DFT results

crystal; system; functional; remark; result
baddeleyite-type hafnium oxide; Y replacing Hf neighboring Ta replacing Hf (Y_{Hf}–Ta_{Hf}), charge -1, spin 1/2, about C1 symmetry, nucleus: O with 3 Hf at 2.11 to 2.28 Å and 1 Ta at 2.21 Å, 2.21 Å from the atom with the most spin; PBEsol on HSE06 geometries; the sign means little, as η is near 1; quadrupole coupling eQVzz/h of ¹⁷O -1.24 MHz
sapphire (alumina); Si replacing Al neighboring Si replacing Al (Si_{Al}–Si_{Al}), charge -1, spin 1/2, about C3 symmetry, nucleus: O with 4 Al at 1.85 to 1.98 Å, 4.11 Å from the atom with the most spin, mean of 3 alike; r2SCAN on HSE06 geometries; this charge is never the stable one; "quadrupole coupling eQVzz/h of ¹⁷O 2.14 MHz; net spin on the atom (in its Voronoi cell) 0.003 electrons"